Computed values

Formula	System	Theory	Remark	Result
C2H2 adsorbed on bare TiN(100)	coverage 0.86 per nm², intact	r²SCAN+rVV10	-	shortest bond length between an C atom of the adsorbate and an Ti atom of the surface 2.15 Å; largest C-C bond length change, adsorbed minus free molecule 0.150 Å; largest C-H bond length change upon adsorption 0.039 Å
phenol adsorbed on bare C54-TiSi2(001)	coverage 0.64 per nm², intact	r²SCAN+rVV10	the thin slab distorts; the surface is metastable, as it has a lower form	shortest bond length between an C atom of the adsorbate and an Ti atom of the surface 2.45 Å; shortest bond length between an O atom of the adsorbate and an Ti atom of the surface 2.19 Å; shortest bond length between an C atom of the adsorbate and an Si atom of the surface 1.98 Å; largest C-C bond length change, adsorbed minus free molecule 0.125 Å; largest C-O bond length change upon adsorption 0.108 Å; largest C-H bond length change upon adsorption 0.017 Å